Formula; Symmetry; Functional; DOS within ~0.4 eV of EF [states/eV per atom]
eta-AuSn4; #68; LDA; 0.441